Simulation summary

Crystal	Symmetry	Case	Theory	Remark	Result
ZnCoPdO4	Imma	-	r2SCAN meta-GGA	-	magnetic moment per atom 0.00 Bohr magnetons per atom
β-RuP4	-	C incorporated on the P sublattice, site 2i at 0.27 0.43 0.45	r2SCAN with HSE06 band edges	further charges may be stable	(1−/1+) defect level above the top of the valence band 0.84 eV; (1−/1+) defect level below the bottom of the conduction band 1.08 eV
Zn4B6O13	I-43m, No. 217	N incorporated on the O sublattice, site 2a at 0 0 0, in the growth that favours it most	r2SCAN with HSE06 band edges	further charges may be stable	defect formation energy at the valence band maximum (q = 0) 2.10 eV; defect formation energy at the valence band maximum (q = -1) 4.12 eV
InAlO3	P63/mmc	Mg on Al's site	r2SCAN with HSE06 band edges	further charges may be stable	PL FWHM (300 K, electron capture, initial charge 0) 0.68 eV
Ba2CaWO6 (barium calcium tungsten oxide)	I4/m, No. 87	(101) slab, terminated by a half-occupied layer of Ca over BaO, from the bulk band edges	r2SCAN meta-GGA	-	VBM depth below vacuum 3.49 eV
ZrSe2S	P2_1/m, No. 11	-	HSE06 hybrid DFT	-	calculated single-layer band gap 1.36 eV
alpha-BaZn2As2	Pnma	(101) surface, ending in As over Zn, from the bulk band edges	r2SCAN meta-GGA	-	electron affinity χ 3.62 eV
4H-SiC	-	pair made of Sc incorporated on the Si sublattice and a Si vacancy	HSE06 hybrid DFT	Sc_Si–v_Si(-2) can rearrange into a lower defect; Sc_Si–v_Si can rearrange into a lower defect; another spin is within 0.1 eV	total magnetic moment in charge state -2 3 μB